Relaxed structures from a DFT study of these cases:
- an O vacancy with added NH near the interface of orthorhombic Hf0.5Zr0.5O2(100) on amorphous Al2O3
- an O vacancy near the interface of orthorhombic Hf0.5Zr0.5O2(100) on amorphous Al2O3

They can include metastable forms and reference structures, such as a clean host or a free molecule. Learned potentials proposed many of the starting structures, and made any amorphous part.

A periodic cell (Al54HHf25NO180Zr25, charge +1, net moment 1 μB), relaxed in r2SCAN:
286
Lattice="11.3069 0 0 0.0483 11.343 0 0 0 24.4208" pbc="T T T"
O 6.202 1.586 0.104
O 7.1 3.967 0.079
O 3.615 8.186 0.107
O 7.495 8.711 0.115
O 4.481 10.772 0.093
O 1.385 3.411 0.168
O 4.683 4.48 0.227
O 8.615 6.13 0.155
O 10.068 10.092 0.372
O 8.939 2.176 0.462
O 11.122 6.453 0.517
O 1.804 10.991 0.522
Zr 6.419 11.085 0.935
Zr 4.136 6.39 1.047
Zr 1.908 1.651 1.139
Zr 8.863 4.269 1.145
Zr 11.091 8.331 1.214
Hf 1.072 5.072 1.414
Hf 9.863 0.626 1.538
Hf 5.539 3.041 1.461
Hf 7.538 7.226 1.495
Hf 3.243 9.735 1.456
O 3.784 1.821 1.806
O 8.165 10.95 1.962
O 10.648 4.029 2.062
O 1.539 8.596 2.057
O 5.922 6.179 2.228
O 9.438 7.93 2.413
O 0.404 1.145 2.494
O 2.793 5.644 2.527
O 5.082 10.215 2.47
O 7.307 3.417 2.578
O 6.064 1.218 2.707
O 3.858 8.004 2.729
O 1.629 3.4 2.782
O 8.366 5.681 2.789
O 10.572 10.281 2.844
O 0.369 6.398 3.103
O 7.09 8.546 3.108
O 2.638 10.946 3.118
O 9.382 1.766 3.209
O 4.874 3.942 3.222
Zr 4.345 0.652 3.715
Zr 8.799 9.672 3.695
Zr 11.139 2.903 3.776
Zr 2.106 7.436 3.779
Zr 6.587 5.139 3.859
Hf 7.549 1.859 4.074
Hf 3.066 4.096 4.107
Hf 9.873 6.386 4.065
Hf 5.319 8.667 4.079
Hf 0.797 10.911 4.085
O 3.164 2.03 4.622
O 0.935 8.871 4.637
O 7.708 11.127 4.62
O 9.989 4.351 4.659
O 5.432 6.624 4.698
O 0.141 1.29 5.131
O 2.407 5.836 5.134
O 9.208 8.112 5.09
O 4.683 10.404 5.123
O 6.93 3.551 5.21
O 5.798 1.321 5.375
O 1.298 3.566 5.402
O 8.085 5.852 5.381
O 3.545 8.142 5.377
O 10.358 10.387 5.42
O 8.835 2.039 5.832
O 4.334 4.298 5.848
O 11.119 6.579 5.81
O 6.611 8.861 5.81
O 2.078 11.092 5.835
Zr 1.949 1.802 6.396
Zr 8.742 4.104 6.41
Zr 4.224 6.378 6.398
Zr 11.005 8.647 6.383
Zr 6.513 10.917 6.38
Hf 9.981 0.631 6.711
Hf 5.499 2.894 6.749
Hf 0.957 5.16 6.714
Hf 7.763 7.441 6.707
Hf 3.26 9.716 6.726
O 3.791 1.722 7.288
O 10.578 3.998 7.3
O 6.079 6.274 7.258
O 1.536 8.598 7.288
O 8.327 10.82 7.29
O 0.454 1.123 7.743
O 2.727 5.672 7.725
O 7.27 3.428 7.812
O 9.526 7.967 7.765
O 5.049 10.218 7.802
O 6.155 1.171 8.043
O 1.608 3.4 8.04
O 8.447 5.696 7.994
O 3.901 7.972 7.997
O 10.666 10.216 8.023
O 9.399 1.768 8.485
O 4.895 4.012 8.49
O 0.369 6.306 8.455
O 7.168 8.529 8.473
O 2.688 10.824 8.506
Zr 4.39 0.611 9.036
Zr 11.101 2.876 9.04
Zr 6.617 5.194 9.015
Zr 2.109 7.422 8.998
Zr 8.875 9.722 9.057
Hf 3.073 4.074 9.33
Hf 0.826 10.838 9.294
Hf 7.605 1.882 9.425
Hf 9.878 6.41 9.35
Hf 5.372 8.626 9.376
O 5.375 6.592 9.83
O 3.228 2.025 9.917
O 0.917 8.832 9.92
O 7.735 11.18 9.933
O 10.037 4.37 9.98
O 0.191 1.202 10.32
O 2.411 5.785 10.252
O 6.926 3.608 10.435
O 9.281 8.126 10.428
O 4.753 10.375 10.521
O 8.06 5.884 10.555
O 10.295 10.446 10.65
O 5.785 1.366 10.739
O 1.307 3.519 10.706
O 3.52 8.135 10.662
O 6.737 8.91 11.057
O 8.893 2.035 11.161
O 4.311 4.326 11.182
O 11.108 6.621 11.205
O 2.131 10.942 11.201
Zr 1.908 1.599 11.495
Zr 4.105 6.361 11.615
Zr 8.672 4.172 11.665
Zr 11.067 8.77 11.659
Zr 6.572 10.87 11.66
Hf 0.845 5.098 11.904
Hf 7.87 7.407 11.967
Hf 5.407 2.927 12.076
Hf 3.426 9.613 12.128
Hf 10.066 0.652 12.183
O 5.929 6.743 12.382
O 3.469 2.008 12.708
O 10.493 4.13 12.654
O 2.39 6.01 12.739
O 1.539 8.586 12.799
O 8.391 10.8 12.782
O 0.456 1.66 12.932
O 7.166 3.314 12.979
O 8.341 5.705 13.122
O 9.642 8.11 13.135
O 11.113 10.376 13.122
O 5.756 1.057 13.29
H 4.784 0.928 13.351
O 3.905 7.817 13.416
N 5.376 10.091 13.381
O 7.334 8.288 13.8
O 9.514 1.96 13.892
O 1.409 3.921 13.884
O 2.906 10.485 13.926
Al 11.032 2.995 13.952
Al 5.671 7.619 14.001
Al 2.918 2.922 14.146
O 4.432 3.834 14.081
Al 2.144 7.21 14.065
Al 8.675 9.505 14.09
Al 1.221 9.949 14.203
Al 7.994 2.662 14.372
O 0.333 6.395 14.461
Al 10.185 7.354 14.746
Al 6.374 0.126 14.803
Al 7.739 5.654 14.783
O 5.98 5.993 14.838
Al 4.234 9.916 15.082
Al 4.477 5.135 15.227
O 2.795 5.855 15.333
O 1.633 8.453 15.296
O 7.789 10.443 15.319
O 7.089 1.629 15.391
O 8.156 4.061 15.429
Al 1.001 4.991 15.405
O 10.074 9.04 15.398
O 2.345 2.102 15.495
O 5.267 8.437 15.543
O 10.857 3.865 15.594
O 0.785 10.991 15.641
O 8.926 6.591 15.732
O 5.073 11.322 15.878
Al 1.654 0.936 16.506
O 3.25 9.929 16.58
Al 11.037 9.96 16.593
Al 9.423 3.917 16.695
O 4.429 4.851 16.97
Al 2.228 8.628 16.98
Al 8.224 10.246 17.011
Al 7.343 1.907 17.102
Al 6.121 8.109 17.068
O 1.198 5.243 17.225
O 9.093 2.258 17.274
O 6.656 6.408 17.44
O 7.865 8.575 17.379
Al 2.944 5.658 17.528
O 9.827 10.856 17.464
Al 4.342 11.018 17.531
O 6.463 3.18 17.745
Al 8.569 6.847 17.693
O 7.297 0.251 17.75
O 2.795 0.677 17.847
O 0.456 1.389 17.752
O 3.125 7.378 17.791
O 0.734 9.163 17.818
Al 5.953 4.798 17.894
O 9.03 5.046 17.99
O 5.365 9.419 17.953
Al 10.103 1.147 18.262
O 10.341 7.147 18.255
Al 0.227 5.855 18.599
O 5.06 0.309 19.029
Al 1.639 1.102 19.167
O 3.126 5.352 19.333
Al 0.045 8.336 19.307
Al 6.89 0.119 19.462
O 1.228 7.005 19.488
Al 5.021 9.214 19.639
O 1.684 2.857 19.744
O 5.874 4.89 19.657
O 7.993 6.781 19.715
O 10.204 2.141 19.777
O 10.87 4.753 19.799
Al 3.068 7.249 19.787
O 5.013 7.468 19.868
O 3.239 9.205 19.86
O 8.806 0.194 19.967
Al 9.057 5.13 19.974
O 0.52 11.193 19.962
O 9.825 8.9 20.138
O 8.117 3.707 20.326
Al 3.06 3.882 20.264
Al 6.313 6.42 20.328
O 6.821 1.633 20.368
O 4.454 2.834 20.364
Al 0.095 3.213 20.419
O 6.44 10.028 20.365
O 2.747 0.553 20.509
Al 4.426 1.082 20.461
Al 6.278 3.366 20.532
Al 8.609 1.986 20.63
Al 2.054 10.249 20.745
Al 10.251 10.592 20.655
O 0.822 8.949 20.969
Al 8.903 7.695 21.143
O 9.316 5.995 21.581
O 3.038 7.18 21.805
O 2.52 4.304 21.949
O 4.993 0.302 21.973
O 7.74 8.696 22.044
O 0.224 2.767 22.127
O 6.402 6.238 22.071
Al 6.315 10.314 22.11
O 6.248 3.5 22.323
O 8.752 2.058 22.396
O 0.465 6.362 22.442
Al 0.271 8.121 22.408
O 2.772 10.11 22.422
O 10.29 10.579 22.405
O 5.289 8.901 22.542
Al 2.124 5.911 22.645
Al 3.585 8.566 22.801
Al 1.797 2.991 22.924
O 9.869 7.997 22.912
Al 3.634 0.146 23.115
Al 6.575 7.776 23.099
Al 10.059 6.009 23.296
O 2.731 1.609 23.398
Al 7.334 2.476 23.441
Al 10.191 2.475 23.409
Al 6.047 4.971 23.415
Al 8.841 9.588 23.402
O 7.438 10.886 23.375
O 10.03 4.229 23.777
O 0.815 8.948 23.829
Al 0.243 10.69 23.814
O 11.137 1.11 24.238
O 5.916 6.684 24.33
O 2.409 5.844 24.376

A periodic cell (Al54HHf25NO180Zr25, charge +1, net moment 1 μB), relaxed in r2SCAN:
286
Lattice="11.3069 0 0 0.0483 11.343 0 0 0 24.4208" pbc="T T T"
O 6.209 1.594 0.093
O 7.112 3.969 0.057
O 3.621 8.19 0.106
O 7.501 8.723 0.123
O 4.492 10.776 0.094
O 1.395 3.418 0.169
O 4.694 4.487 0.22
O 8.621 6.137 0.154
O 10.077 10.098 0.371
O 8.97 2.184 0.475
O 11.13 6.463 0.516
O 1.818 10.996 0.517
Zr 6.431 11.092 0.934
Zr 4.144 6.393 1.046
Zr 1.917 1.657 1.137
Zr 8.869 4.27 1.141
Zr 11.1 8.34 1.219
Hf 1.077 5.079 1.413
Hf 9.874 0.631 1.536
Hf 5.547 3.045 1.453
Hf 7.545 7.228 1.498
Hf 3.255 9.738 1.456
O 3.794 1.826 1.802
O 8.177 10.955 1.962
O 10.655 4.04 2.064
O 1.552 8.597 2.056
O 5.93 6.177 2.228
O 9.446 7.93 2.412
O 0.414 1.146 2.491
O 2.801 5.645 2.525
O 5.094 10.216 2.469
O 7.315 3.418 2.566
O 6.073 1.22 2.697
O 3.871 8.004 2.726
O 1.636 3.402 2.781
O 8.373 5.682 2.789
O 10.589 10.274 2.837
O 0.379 6.402 3.103
O 7.102 8.546 3.11
O 2.648 10.947 3.115
O 9.395 1.766 3.211
O 4.882 3.94 3.219
Zr 4.356 0.651 3.712
Zr 8.814 9.673 3.695
Zr 11.148 2.904 3.773
Zr 2.12 7.434 3.778
Zr 6.594 5.138 3.858
Hf 7.558 1.856 4.066
Hf 3.075 4.093 4.106
Hf 9.882 6.383 4.063
Hf 5.331 8.666 4.079
Hf 0.807 10.911 4.08
O 3.172 2.027 4.621
O 0.948 8.87 4.634
O 7.713 11.125 4.614
O 9.998 4.349 4.656
O 5.443 6.622 4.699
O 0.151 1.289 5.129
O 2.417 5.833 5.132
O 9.219 8.108 5.088
O 4.691 10.401 5.119
O 6.941 3.546 5.2
O 5.803 1.319 5.365
O 1.309 3.562 5.405
O 8.094 5.849 5.382
O 3.556 8.137 5.374
O 10.362 10.385 5.404
O 8.843 2.035 5.827
O 4.345 4.296 5.845
O 11.128 6.573 5.81
O 6.621 8.857 5.812
O 2.084 11.087 5.834
Zr 1.958 1.797 6.397
Zr 8.754 4.101 6.405
Zr 4.232 6.375 6.401
Zr 11.018 8.642 6.372
Zr 6.519 10.915 6.374
Hf 9.993 0.63 6.698
Hf 5.505 2.888 6.741
Hf 0.968 5.155 6.716
Hf 7.768 7.434 6.708
Hf 3.264 9.707 6.726
O 3.796 1.722 7.288
O 10.588 3.991 7.295
O 6.088 6.269 7.261
O 1.546 8.574 7.282
O 8.342 10.814 7.278
O 0.461 1.12 7.743
O 2.738 5.662 7.723
O 7.277 3.422 7.795
O 9.536 7.961 7.764
O 5.055 10.21 7.789
O 6.166 1.161 8.027
O 8.457 5.687 7.995
O 3.908 7.962 7.996
O 10.688 10.205 7.994
O 1.616 3.396 8.053
O 9.411 1.766 8.479
O 4.907 3.994 8.496
O 0.375 6.287 8.461
O 7.181 8.527 8.478
O 2.691 10.811 8.502
Zr 4.397 0.597 9.03
Zr 11.108 2.878 9.043
Zr 6.632 5.177 9.021
Zr 2.115 7.4 8.998
Zr 8.903 9.71 9.026
Hf 3.093 4.043 9.345
Hf 0.825 10.844 9.286
Hf 7.613 1.893 9.399
Hf 9.885 6.395 9.357
Hf 5.379 8.614 9.371
O 5.385 6.571 9.835
O 3.207 1.995 9.924
O 0.931 8.825 9.919
O 7.741 11.176 9.901
O 10.037 4.359 9.983
O 0.198 1.212 10.324
O 2.438 5.755 10.256
O 6.974 3.595 10.409
O 9.28 8.125 10.426
O 4.747 10.351 10.486
O 8.067 5.885 10.562
O 3.518 8.099 10.647
O 10.319 10.447 10.599
O 5.76 1.355 10.701
O 1.317 3.514 10.737
O 6.696 8.893 11.083
O 8.874 2.011 11.167
O 4.345 4.259 11.22
O 11.118 6.608 11.2
O 2.096 10.941 11.193
Zr 1.902 1.61 11.519
Zr 4.138 6.318 11.611
Zr 11.046 8.762 11.644
Zr 6.639 10.897 11.604
Zr 8.658 4.17 11.676
Hf 0.855 5.095 11.93
Hf 7.869 7.415 11.969
Hf 3.34 9.59 12.048
Hf 10.054 0.632 12.164
Hf 5.389 2.812 12.151
O 5.947 6.698 12.396
O 3.5 1.919 12.749
O 10.496 4.116 12.655
O 8.489 10.665 12.671
O 2.429 5.989 12.751
O 1.518 8.536 12.784
O 0.437 1.64 12.946
O 7.124 3.416 13.003
O 8.365 5.725 13.131
O 9.636 8.088 13.133
O 11.132 10.356 13.097
O 6.316 0.987 13.196
H 4.497 0.008 13.303
N 5.1 10.488 13.326
O 3.938 7.857 13.373
O 7.291 8.343 13.774
O 9.463 1.949 13.888
O 1.423 3.885 13.891
O 2.859 10.391 13.937
Al 11.005 2.973 13.956
Al 5.668 7.606 13.995
O 4.439 3.766 14.132
Al 2.161 7.201 14.059
Al 8.664 9.508 14.073
Al 2.924 2.857 14.174
Al 1.178 9.902 14.215
Al 7.932 2.651 14.362
O 0.332 6.37 14.44
Al 10.178 7.337 14.727
Al 7.737 5.639 14.777
Al 6.366 0.28 14.852
O 5.971 5.999 14.856
Al 4.195 9.965 15.128
Al 4.481 5.104 15.233
O 2.809 5.849 15.331
O 1.622 8.419 15.306
O 7.776 10.531 15.265
O 8.164 4.06 15.429
Al 1.003 4.973 15.395
O 10.062 9.037 15.377
O 6.996 1.769 15.504
O 2.321 2.057 15.515
O 5.264 8.505 15.499
O 10.857 3.849 15.597
O 0.764 10.966 15.644
O 8.91 6.601 15.725
O 5.006 0.017 15.907
Al 1.625 0.904 16.533
O 3.217 9.957 16.608
Al 11.001 9.956 16.596
Al 9.424 3.918 16.698
O 4.429 4.847 16.98
Al 6.105 8.14 17.042
Al 2.207 8.634 16.987
Al 8.189 10.29 16.971
Al 7.33 1.97 17.194
O 1.194 5.257 17.212
O 9.083 2.279 17.326
O 7.848 8.609 17.326
O 6.635 6.443 17.445
O 9.793 10.866 17.444
Al 2.942 5.671 17.517
Al 4.324 11.044 17.557
Al 8.559 6.871 17.673
O 7.271 0.278 17.754
O 0.428 1.364 17.774
O 3.131 7.391 17.779
O 0.714 9.177 17.82
O 2.782 0.696 17.876
O 6.452 3.212 17.901
Al 5.935 4.842 17.931
O 5.351 9.437 17.943
O 9.02 5.067 17.978
O 10.33 7.168 18.246
Al 10.074 1.131 18.309
Al 0.222 5.875 18.583
O 5.05 0.299 19.062
Al 1.622 1.121 19.188
O 3.121 5.37 19.325
Al 0.037 8.35 19.309
Al 6.893 0.128 19.469
O 1.227 7.024 19.47
Al 5.018 9.247 19.635
O 1.682 2.881 19.742
O 5.847 4.941 19.69
O 7.99 6.808 19.714
O 10.218 2.168 19.803
O 10.867 4.779 19.788
Al 3.071 7.267 19.781
O 8.841 0.224 19.922
O 5.008 7.503 19.877
O 3.232 9.228 19.851
Al 9.054 5.155 19.962
O 0.519 11.199 19.976
O 9.82 8.916 20.139
O 4.455 2.842 20.343
O 8.117 3.73 20.318
Al 3.067 3.899 20.257
Al 6.312 6.464 20.344
O 6.842 1.637 20.376
Al 0.102 3.25 20.429
O 6.459 10.032 20.365
O 2.732 0.576 20.533
Al 4.411 1.095 20.478
Al 6.28 3.381 20.488
Al 8.621 2.018 20.635
Al 10.255 10.6 20.661
Al 2.05 10.26 20.751
O 0.819 8.955 20.971
Al 8.905 7.708 21.148
O 9.319 6.007 21.576
O 3.037 7.192 21.801
O 2.532 4.314 21.946
O 4.996 0.308 21.976
O 0.233 2.789 22.133
O 6.416 6.263 22.082
O 7.746 8.711 22.053
Al 6.322 10.32 22.112
O 6.24 3.518 22.295
O 8.754 2.074 22.401
O 0.47 6.364 22.439
Al 0.277 8.122 22.41
O 2.776 10.114 22.423
O 10.284 10.591 22.408
O 5.295 8.911 22.546
Al 2.131 5.919 22.644
Al 3.591 8.572 22.801
Al 1.808 3.001 22.925
O 9.874 8.005 22.909
Al 3.637 0.15 23.122
Al 6.583 7.793 23.113
Al 10.061 6.017 23.295
O 2.744 1.62 23.4
Al 7.311 2.491 23.406
Al 10.198 2.485 23.415
Al 6.055 4.983 23.404
Al 8.848 9.599 23.406
O 7.445 10.896 23.374
O 10.037 4.239 23.776
O 0.82 8.955 23.827
Al 0.251 10.696 23.813
O 11.152 1.114 24.231
O 5.924 6.695 24.337
O 2.417 5.85 24.374

A periodic cell (Al54HHf25NO180Zr25, charge +2), relaxed in r2SCAN:
286
Lattice="11.3069 0 0 0.0483 11.343 0 0 0 24.4208" pbc="T T T"
O 6.205 1.585 0.105
O 7.101 3.966 0.077
O 8.614 6.135 0.149
O 3.618 8.188 0.103
O 7.487 8.723 0.117
O 4.484 10.773 0.09
O 1.389 3.414 0.173
O 4.685 4.481 0.228
O 10.067 10.098 0.367
O 8.946 2.179 0.462
O 11.122 6.458 0.519
O 1.805 10.992 0.522
Zr 6.423 11.078 0.927
Zr 4.137 6.389 1.043
Zr 1.91 1.65 1.136
Zr 8.865 4.271 1.137
Zr 11.092 8.34 1.21
Hf 1.071 5.074 1.411
Hf 3.244 9.734 1.449
Hf 9.863 0.629 1.531
Hf 5.538 3.037 1.457
Hf 7.537 7.227 1.489
O 3.785 1.82 1.812
O 8.168 10.95 1.964
O 10.647 4.031 2.065
O 1.541 8.592 2.056
O 5.922 6.181 2.229
O 9.439 7.928 2.409
O 0.402 1.144 2.49
O 2.794 5.64 2.527
O 5.083 10.211 2.467
O 7.307 3.415 2.577
O 6.064 1.214 2.709
O 3.86 7.999 2.724
O 1.629 3.396 2.787
O 8.367 5.679 2.783
O 10.582 10.271 2.832
O 0.373 6.393 3.107
O 7.094 8.544 3.107
O 2.639 10.945 3.115
O 9.382 1.761 3.21
O 4.876 3.938 3.225
Zr 4.346 0.646 3.708
Zr 8.804 9.671 3.683
Zr 11.137 2.899 3.769
Zr 6.588 5.133 3.848
Zr 2.111 7.429 3.77
Hf 7.547 1.853 4.067
Hf 3.068 4.089 4.104
Hf 9.873 6.381 4.053
Hf 5.321 8.661 4.068
Hf 0.798 10.909 4.071
O 3.17 2.025 4.635
O 0.944 8.869 4.637
O 7.707 11.122 4.618
O 9.987 4.348 4.659
O 5.434 6.616 4.701
O 0.145 1.284 5.126
O 2.412 5.829 5.136
O 9.213 8.104 5.086
O 4.684 10.395 5.116
O 6.928 3.546 5.214
O 5.795 1.314 5.387
O 1.298 3.56 5.408
O 8.082 5.846 5.373
O 3.546 8.134 5.373
O 10.356 10.381 5.401
O 8.837 2.038 5.828
O 11.125 6.574 5.81
O 6.611 8.852 5.807
O 2.081 11.088 5.835
O 4.334 4.29 5.858
Zr 1.949 1.794 6.39
Zr 8.736 4.101 6.392
Zr 4.229 6.37 6.39
Zr 11.013 8.64 6.361
Zr 6.516 10.903 6.369
Hf 9.98 0.623 6.688
Hf 5.496 2.886 6.75
Hf 0.966 5.161 6.703
Hf 7.768 7.433 6.694
Hf 3.262 9.706 6.71
O 3.78 1.735 7.327
O 10.581 3.999 7.291
O 6.083 6.269 7.266
O 1.538 8.59 7.294
O 8.334 10.809 7.277
O 0.444 1.119 7.736
O 2.73 5.663 7.729
O 7.271 3.418 7.819
O 9.536 7.951 7.759
O 5.045 10.211 7.79
O 8.453 5.686 7.984
O 3.902 7.959 7.992
O 10.676 10.2 7.996
O 6.149 1.16 8.06
O 1.616 3.384 8.054
O 9.395 1.764 8.475
O 4.901 4.01 8.506
O 0.375 6.285 8.467
O 7.179 8.521 8.462
O 2.688 10.836 8.502
Zr 4.386 0.595 9.034
Zr 11.075 2.894 9.002
Zr 6.628 5.181 9.007
Zr 2.113 7.413 8.995
Zr 8.895 9.698 9.025
Hf 3.08 4.074 9.322
Hf 9.876 6.4 9.341
Hf 0.821 10.826 9.266
Hf 7.606 1.871 9.414
Hf 5.376 8.606 9.35
O 5.367 6.562 9.835
O 0.936 8.836 9.922
O 7.765 11.161 9.898
O 3.3 2.05 10.027
O 10 4.352 9.974
O 0.188 1.211 10.302
O 2.441 5.774 10.264
O 9.29 8.115 10.427
O 6.898 3.585 10.452
O 4.777 10.35 10.477
O 8.06 5.864 10.555
O 10.322 10.446 10.627
O 1.291 3.545 10.701
O 3.528 8.142 10.656
O 5.812 1.318 10.774
O 6.731 8.844 11.051
O 8.888 2.014 11.16
O 11.133 6.623 11.198
O 2.138 10.993 11.177
O 4.297 4.275 11.26
Zr 1.816 1.646 11.436
Zr 4.138 6.375 11.606
Zr 6.65 10.812 11.62
Zr 8.666 4.14 11.66
Zr 11.073 8.773 11.654
Hf 0.874 5.133 11.922
Hf 7.886 7.379 11.973
Hf 5.387 2.845 12.056
Hf 3.426 9.671 12.07
Hf 10.052 0.63 12.187
O 5.933 6.721 12.405
O 10.507 4.14 12.635
O 2.438 6.064 12.744
O 8.457 10.725 12.746
O 1.562 8.624 12.79
O 0.448 1.668 12.936
O 3.396 1.765 12.925
O 7.107 3.195 12.979
O 8.306 5.644 13.12
O 9.664 8.077 13.129
O 11.123 10.382 13.112
O 5.757 0.535 13.297
N 5.337 10.347 13.31
H 3.389 0.87 13.379
O 3.967 7.982 13.399
O 7.361 8.261 13.806
O 9.502 1.968 13.888
Al 11.017 3.01 13.946
O 1.421 3.931 13.869
O 2.879 10.598 13.904
Al 5.696 7.627 14.014
O 4.404 3.781 14.087
Al 2.162 7.256 14.058
Al 8.688 9.482 14.095
Al 2.877 2.942 14.247
Al 1.219 9.98 14.199
Al 7.991 2.667 14.385
O 0.353 6.406 14.437
Al 10.199 7.351 14.746
Al 7.736 5.661 14.796
O 5.966 5.995 14.846
Al 6.396 0.156 14.934
Al 4.217 9.976 15.065
Al 4.474 5.117 15.219
O 2.811 5.875 15.303
O 1.642 8.481 15.282
O 7.811 10.459 15.316
O 7.036 1.691 15.41
O 8.156 4.066 15.432
Al 1.004 5.016 15.404
O 10.08 9.037 15.386
O 5.302 8.514 15.515
O 2.277 2.14 15.576
O 10.858 3.885 15.581
O 0.766 11.005 15.642
O 8.935 6.592 15.725
O 5.003 0.004 15.919
Al 1.605 0.933 16.555
O 3.237 9.943 16.559
Al 11.03 9.962 16.592
Al 9.43 3.92 16.703
O 4.416 4.843 16.963
Al 2.23 8.636 16.977
Al 8.228 10.249 17.022
Al 7.339 1.94 17.129
Al 6.107 8.13 17.064
O 1.204 5.27 17.212
O 9.088 2.262 17.286
O 6.642 6.423 17.43
O 7.854 8.583 17.374
Al 2.949 5.669 17.543
O 9.821 10.851 17.462
Al 4.312 11.013 17.556
O 7.28 0.263 17.73
Al 8.563 6.859 17.702
O 0.419 1.382 17.793
O 6.453 3.202 17.772
O 3.142 7.389 17.777
O 0.736 9.171 17.811
O 2.762 0.657 17.875
Al 5.937 4.82 17.902
O 9.031 5.057 17.986
O 5.345 9.427 17.959
O 10.339 7.165 18.248
Al 10.065 1.129 18.32
Al 0.227 5.875 18.591
O 5.05 0.323 19.035
Al 1.618 1.114 19.197
O 3.127 5.366 19.337
Al 0.045 8.351 19.306
Al 6.876 0.139 19.447
O 1.236 7.024 19.471
O 1.686 2.875 19.746
O 5.861 4.907 19.663
O 7.993 6.792 19.708
Al 5.026 9.224 19.652
O 10.207 2.183 19.798
O 10.875 4.78 19.796
Al 3.072 7.263 19.795
O 8.844 0.23 19.9
O 5.014 7.48 19.874
O 3.241 9.219 19.862
Al 9.06 5.145 19.974
O 0.516 11.197 19.98
O 9.82 8.914 20.134
O 8.109 3.731 20.326
Al 3.066 3.894 20.268
Al 6.314 6.431 20.334
O 6.838 1.643 20.36
O 4.456 2.841 20.361
Al 0.104 3.247 20.43
O 6.457 10.044 20.356
O 2.736 0.568 20.531
Al 4.413 1.092 20.469
Al 6.275 3.377 20.527
Al 8.615 2.019 20.632
Al 10.249 10.599 20.656
Al 2.052 10.255 20.754
O 0.821 8.951 20.968
Al 8.905 7.706 21.145
O 9.316 6.005 21.578
O 3.035 7.188 21.802
O 4.996 0.307 21.97
O 2.529 4.312 21.952
O 7.738 8.705 22.044
O 0.233 2.784 22.133
O 6.407 6.244 22.075
Al 6.32 10.32 22.105
O 6.246 3.502 22.321
O 8.754 2.065 22.396
O 0.465 6.364 22.441
Al 0.272 8.122 22.407
O 2.771 10.114 22.426
O 10.276 10.589 22.403
O 5.289 8.907 22.53
Al 2.126 5.917 22.646
Al 3.587 8.572 22.799
Al 1.806 2.998 22.929
O 9.869 8.005 22.909
Al 3.637 0.151 23.115
Al 6.573 7.783 23.099
Al 10.058 6.015 23.294
O 2.739 1.615 23.405
Al 7.331 2.477 23.436
Al 10.196 2.481 23.407
Al 6.05 4.973 23.413
Al 8.841 9.596 23.4
O 7.44 10.894 23.37
O 10.031 4.234 23.776
O 0.813 8.955 23.825
Al 0.241 10.696 23.809
O 11.142 1.113 24.233
O 5.917 6.688 24.331
O 2.409 5.848 24.377
